Simulation summary

- A15 Cr3Rh (Pm-3n): DFT-PBEsol electronic density of states near the Fermi level (within about 0.4 eV) 1.417 states/eV per atom
- Ag2GeS3 (Cm), Be substituting for Ge, 1 in 6: DFT-r2SCAN a-axis length 6.994 Å, length of lattice vector b 11.62 Å, c-axis lattice parameter 6.443 Å, ⟨d⟩ from the doped site to its 4 NNs 2.117 Å, volume change per atom -2.471 %